Computed values

hexagonal-diamond germanium (P6₃/mmc), +2.4% shear strain between [11-20] and [0001]
functional: DFT-r2SCAN
remark: doubtful: the gap is so narrow that the bands may be crossed or inverted
calculated minimum direct energy gap: 0.045 eV

InGaAl₂Se₆ (Cm)
functional: HSE06@PBE
calculated minimum direct energy gap: 1.397 eV

Pb₂HfZrO₆ (P4mm), -1.6% biaxial strain in the (110) plane
functional: HSE06@PBE
calculated minimum direct energy gap: 3.573 eV

Sc₄AlN₅ (R3̄m), -1.5% uniaxial strain along [11-20]
functional: DFT-r2SCAN
calculated minimum direct energy gap: 1.613 eV

In₈Se₇S (Pm)
functional: HSE06@PBE
calculated minimum direct energy gap: 1.087 eV

zinc monoselenide
functional: DFT-PBE
calculated minimum direct energy gap: 1.151 eV
observed: band gap 2.67 eV (cubic, 300 K)

HgZnPI (Pmm2), +2% biaxial strain in the (001) plane, other dimensions held
functional: DFT (LDA)
calculated minimum direct energy gap: 1.194 eV

YScB₂O₆ (R3̄), +3% biaxial strain in the (0001) plane, other dimensions held
functional: DFT-r2SCAN
calculated minimum direct energy gap: 4.842 eV